At the rev-vdW-DF2 level, ZrHI3* on Al-terminated D0₂₃ (tI16) ZrAl3(110) (remark: this method missed its lab check) shows a formation energy relative to Zr(s), HI(g) and H2(g) of -6.54 eV. At the DD-PBE0 level, a single Cl-for-O substitution in a low-density model of amorphous InGaZnO4 at 4.75 g/cm³ (O site originally coordinated by Zn (2.06 Å) and two In (2.07, 2.09 Å), EF at the CBM, referenced to ½Cl2 and ½O2) (remark: a learned potential made the glass; not checked against measurements; one site in one model; includes a lasting rearrangement of the glass) shows a formation energy in charge state +1 of 1.58 eV. At the HISS level, C interstitial near the amorphous HfO2/amorphous InGaZn4O7 interface (1.7 Å into the amorphous InGaZn4O7 from interface 2, bonded to 3 O at charge +4, bonded to 2 O + 1 Zn at charge +2, Fermi level at the VBM of amorphous InGaZn4O7, against graphite) (remark: one site in one model; not checked against measurements) shows a defect formation energy in charge state +2 of -3.79 eV. According to rev-vdW-DF2, CH3CHI adsorbed on Ir(111) precovered with 2.5 Me-amd per nm² (1.61 nm² cell, Me-amd: N,N'-dimethylacetamidinate) (remark: this method missed its lab check on clean surfaces) has an E_form (ref. CH4(g), HI(g), H2(g)) of 0.65 eV. According to r2SCAN meta-GGA, an extra carbon atom in an interstitial position near the SiO2/SiC(1-100) boundary (4H polytype) (5.1 Å into the amorphous SiO2 from interface 2, bonded to 1 O + 1 Si at charge +2, bonded to 1 O + 2 Si at charge -2, Fermi level at the VBM of 4H-SiC, against graphite) (remark: one site in one model; includes a wider rearrangement of the stack; not checked against measurements) has a defect formation energy in charge state 0 of 3.96 eV. According to RPBE//rev-vdW-DF2, RhO(acac)/Rh(100) (acac: acetylacetonate) (remark: the same calculation in rev-vdW-DF2 missed its lab check) has an E_f (vs. Rh(s), CH4(g), H2O(g), H2(g)) of 7.50 eV. According to optB88-vdW//rev-vdW-DF2, CH3CHCH3/Ti5Si3(0001) with mixed Si/Ti termination (remark: the same calculation in rev-vdW-DF2 missed its lab check; the program warned about an electronic state) has a reaction energy of formation from gaseous CH4 and gaseous H2 of 0.50 eV. According to optB88-vdW//rev-vdW-DF2, HCO adsorbed on Ru(0001) precovered with 4.9 C2H5 per nm² (1.02 nm² cell) (remark: the same calculation in rev-vdW-DF2 missed its lab check on clean surfaces; the layer has a lower arrangement that the search missed; the search may have missed a lower arrangement of the layer) has an E_form (ref. CH4(g), H2O(g), H2(g)) of 1.21 eV. At the optB88-vdW//rev-vdW-DF2 level, Ni(CO)3* on Al-terminated Ni2Al3(10-11) (remark: the same calculation in rev-vdW-DF2 missed its lab check; a bond is so stretched that an adsorbate may be little more than its pieces; some starts fell apart, so it may be short-lived) shows an E_f (vs. Ni(s), CH4(g), H2O(g), H2(g)) of 3.63 eV. According to rev-vdW-DF2, the Co(CO)2/CoAl(110) adsorption system (Al/Co-terminated, 13.2 Al/nm² preadsorbed) (A = 0.91 nm²) (remark: this method missed its lab check on clean surfaces) has an E_f (vs. Co(s), CH4(g), H2O(g), H2(g)) of 1.52 eV. At the rev-vdW-DF2 level, atomic C adsorbed on Al-terminated NiAl(100) (remark: this method missed its lab check) shows a reaction energy of formation from gaseous CH4 and gaseous H2 of 1.03 eV. At the HSE06 hybrid DFT level, the fluorine-on-oxygen substitutional defect in amorphous indium-gallium-zinc oxide (In:Ga:Zn molar ratio of 1:3:2) (mean over sites, EF = Ec, versus ½F2 and ½O2) (remark: a learned potential made the glass; not checked against measurements) shows a formation energy in charge state +1 of -0.28 eV.